Computed values

C10H16N2O2 in P-1
functional: r²SCAN+D3(BJ)
computed band gap: 3.4 eV

HfSb in P213
functional: HSE
computed band gap: 0.0 eV